InNi2Pt (space group I-4m2); MACE-MPA-0 (machine-learned potential); lowest zone-centre optic mode frequency (negative when imaginary) 114.7 cm-1
Ru7Ni3 (space group C2/m); PBEsol; lowest zone-centre optic mode frequency (negative when imaginary) 106.5 cm-1
Ba2NiCu3Si2 (space group P3m1); HSE06; lowest zone-centre optic mode frequency (negative when imaginary) 37.67 cm-1
Cu2SiSe3 (space group Cmc2_1); PET-OMAD-S (machine-learned potential); lowest zone-centre optic mode frequency (negative when imaginary) 45.21 cm-1
C4H10F4GeS2 (space group P2_1/c), under an applied pressure of 3 GPa; r²SCAN+D3(BJ); lowest zone-centre optic mode frequency (negative when imaginary) 17.43 cm-1
BiPbAg4 (space group F-43m); SevenNet-l3i5 (machine-learned potential); lowest zone-centre optic mode frequency (negative when imaginary) 21.89 cm-1
HgCaKSb (space group P-43m); PBEsol; lowest zone-centre optic mode frequency (negative when imaginary) 29.62 cm-1; Δn (ne − no) 0.000
Ni2Mg (space group Pnma); HSE06; lowest zone-centre optic mode frequency (negative when imaginary) 69.79 cm-1
GaZnCoIr (space group F-43m); PET-OMat-S (machine-learned potential); lowest zone-centre optic mode frequency (negative when imaginary) 155.6 cm-1
SrMgSb (space group I4/mmm); MACE-MPA-0 (machine-learned potential); lowest zone-centre optic mode frequency (negative when imaginary) 59.54 cm-1
AlNiAuMn (space group Pmmm); r2SCAN (remark: not the ground state; doubtful: it relaxed to a cell whose proportions differ from the given one's by over 8%); lowest zone-centre optic mode frequency (negative when imaginary) 68.95 cm-1
CuPtPS2 (space group Cmc2_1); PBEsol; lowest zone-centre optic mode frequency (negative when imaginary) 87.86 cm-1
Zn2TlCsSb2 (space group P-3m1); MACE-MPA-0 (machine-learned potential); lowest zone-centre optic mode frequency (negative when imaginary) 38.36 cm-1
GeSi5 (space group P-3m1); r2SCAN; lowest zone-centre optic mode frequency (negative when imaginary) 62.61 cm-1
CsGeSbCl6 (space group P312); MACE-MPA-0 (machine-learned potential); lowest zone-centre optic mode frequency (negative when imaginary) -101.8 cm-1
HgPb5O6 (space group C2/m); MACE-MPA-0 (machine-learned potential); lowest zone-centre optic mode frequency (negative when imaginary) -189.6 cm-1